First-principles data

When the reaction Ru(tmm)(CO)3* → Ru(CH2C(CH)CH2)(CO)3* + H* on Ru/Si-terminated CsCl-type RuSi(110) (tmm: trimethylenemethane) is calculated with harmonic transition-state theory on RPBE//rev-vdW-DF2 (remark: the barrier may be too low, as DFT didn't follow the whole path), the log10 of the reverse reaction rate per site in s⁻¹ at unit coverages and 300 °C is 2.9 and the log10 of the reactive uptake coefficient per gas-surface collision at T = 300 °C is -18.0.

We ran harmonic transition-state theory on optB88-vdW//rev-vdW-DF2 on decomposition of adsorbed HCOOH to adsorbed HCO and adsorbed OH on Mo(110) with 10.7 preadsorbed O atoms per nm² (simulation cell of 1.12 nm² in the surface plane) (remark: the same calculation in rev-vdW-DF2 missed its lab check on clean surfaces' barriers; the layer has a lower arrangement that the search missed; the barrier may be far too high, as the path may not begin at the reactant's lowest pose; counts from the reactant's rearranged layer; the top may be too high, as its layer is in a higher form than the reactant's) and found that its log10 of the reverse reaction rate per site in s⁻¹ at unit coverages and 300 °C is -7.3.

We ran harmonic transition-state theory on optB88-vdW//rev-vdW-DF2 on *SiH3SiH2 → *SiH3 + *SiH2 on the Si-terminated (111) facet of CoSi2 (remark: the same calculation in rev-vdW-DF2 missed its lab check on barriers; no saddle was found on the path) and found that its log10 of the reverse reaction rate per site in s⁻¹ at unit coverages and 300 °C is 8.9.

When the reaction CCCCC* → CCC* + C2* on Al/Co-terminated CoAl(110) is calculated with harmonic transition-state theory on optB88-vdW//rev-vdW-DF2 (remark: the same calculation in rev-vdW-DF2 missed its lab check on barriers; the program warned about an electronic state), the log10 of the reverse reaction rate per site in s⁻¹ at unit coverages and 300 °C is 1.0.

When the reaction Si2H6* → SiH3SiH2* + H* on Si-terminated NiSi2(111) is calculated with harmonic transition-state theory on RPBE//rev-vdW-DF2, the log10 of the reverse reaction rate per site in s⁻¹ at unit coverages and 300 °C is 1.4 and the log10 of the reactive uptake coefficient per gas-surface collision at T = 300 °C is -10.4.

We ran harmonic transition-state theory on optB88-vdW//rev-vdW-DF2 on SiI3CH2CHCH2* → SiI2CH2CHCH2* + I* on Co/Si-terminated CoSi(100) (remark: the same calculation in rev-vdW-DF2 missed its lab check on barriers; a pose with a barely broken bond is lower) and found that its log10 of the reverse reaction rate per site in s⁻¹ at unit coverages and 300 °C is -2.4.

When dissociation of H from adsorbed SiH2OC(CH3)(CHC(CH3)(O)), leaving SiHOC(CH3)(CHC(CH3)(O))* with H* also adsorbed, at Ir(211) is calculated with harmonic transition-state theory on r²SCAN+rVV10//rev-vdW-DF2 (remark: the same calculation in rev-vdW-DF2 missed its lab check on barriers; the saddle is mainly another motion than the bond's breaking), the log10 of the reverse reaction rate per site in s⁻¹ at unit coverages and 300 °C is -2.5.

We ran harmonic transition-state theory on r²SCAN+rVV10//rev-vdW-DF2 on the surface reaction Mo(NH2)(HI)I(ads) → Mo(NH2)I(ads) + HI(ads) on Mo/N-terminated β-Mo2N(001) (remark: the same calculation in rev-vdW-DF2 missed its lab check on barriers; the program warned about an electronic state) and found that its log10 of the reverse reaction rate per site in s⁻¹ at unit coverages and 300 °C is 8.9.

When the dissociation of cyclo[CH2CH2CH2CHCH]* into cyclo[CH2CH2CHCHCH]* and H* on the Si-terminated (112) surface of tetragonal MoSi2 is calculated with harmonic transition-state theory on rev-vdW-DF2 (remark: this method missed its lab check on barriers; the surface itself rearranges), the log10 of the reverse reaction rate per site in s⁻¹ at unit coverages and 300 °C is 6.5.

When the reaction Al(C2H5)3* + TiCpCl3* → Al(C2H5)3Cl* + TiCpCl2* on Al-terminated Al3Ti(110) is calculated with harmonic transition-state theory on rev-vdW-DF2 (remark: this method missed its lab check on barriers; no saddle was found on the path; a reactant or product has no intact minimum), the log10 of the reverse reaction rate per site in s⁻¹ at unit coverages and 300 °C is 3.5.

When hydrogen loss from adsorbed SiH4 (SiH4* → SiH3* + H*) on the Ni/Si-terminated NiSi(010) slab with bulk axes b < a < c is calculated with harmonic transition-state theory on optB88-vdW//rev-vdW-DF2 (remark: the same calculation in rev-vdW-DF2 missed its lab check on barriers; a pose with a barely broken bond is lower), the log10 of the reverse reaction rate per site in s⁻¹ at unit coverages and 300 °C is 7.1.

We ran harmonic transition-state theory on RPBE//rev-vdW-DF2 on the reaction SiH3SiH2SiH2* → SiH3SiH2* + SiH2* on Si/Ti-terminated C54-TiSi2(131) (axes a < b < c) (remark: an adsorbate has partly split; the barrier may be too low, as DFT didn't follow the whole path) and found that its log10 of the reverse reaction rate per site in s⁻¹ at unit coverages and 300 °C is 1.1.